Task: estimate the HSE result for orthorhombic BaLaScO4 (space group Pnma, no. 62).
Answer: net moment 0.00 μB/atom

Task: estimate the r2SCAN+rVV10 result for cubic MgTe (space group Pa-3, no. 205).
Answer: bulk modulus 39 GPa

Task: estimate the r2SCAN+rVV10 result for the (110) surface of Cs2NaInCl6 (space group Fm-3m).
Answer: surface energy 0.33 J/m2

Q: What does r²SCAN give for tetragonal CsRbLa2Th2Ti2O12 (space group P4mm, no. 99)?
A: The net moment is 0.00 μB/atom.

Task: estimate the r²SCAN result for monoclinic GeSb2O7 (space group C2/c, no. 15).
Answer: density 6.58 g/cm³, energy above competing phases 30 meV/atom and cohesive energy 4.39 eV/atom

Task: estimate the r²SCAN result for triclinic SnMo2F8 (space group P-1, no. 2).
Answer: density 4.15 g/cm³, energy above competing phases 19 meV/atom and cohesive energy 4.49 eV/atom

Task: estimate the r²SCAN result for a (201)-oriented tetragonal Lu2InSi2 surface (space group P4/mbm, no. 127).
Answer: surface energy 1.03 J/m2

Task: estimate the r²SCAN result for rhombohedral Cs2Pt3 (space group R-3m, no. 166).
Answer: calculated band gap 0.00 eV